Calculated properties

Within vdW-DF-cx, Ni₃Rb₂S₄ (space group #69) (-2.25% uniaxial strain along [010], other dimensions held) is found to have a strain energy of 2.927 meV atom⁻¹ and a stress along the uniaxial loading direction (positive for tension) of -2.093 GPa.

Within PET-OMat-S (machine-learned potential), ordered CuIn₀.₅Ga₀.₅Se₂ (space group #82) (+1.5% shear strain between [001] and [100]) is found to have a strain energy of 0.533 meV atom⁻¹ and a shear stress of 0.486 GPa.

YLu2ScO6 (space group R3) (+1% biaxial strain in the (11-20) plane, other dimensions held) was studied in r²SCAN, where its strain energy equals 2.022 meV atom⁻¹ and its direction-averaged in-plane stress σ_ip (positive for tension) equals 2.903 GPa.

Pd₂LaGe₂ (space group #139) (+3% uniaxial strain along [100]) was studied in SevenNet-0 (machine-learned potential), where its strain energy equals 3.825 meV atom⁻¹ and its stress along the uniaxial loading direction (positive for tension) equals 2.051 GPa.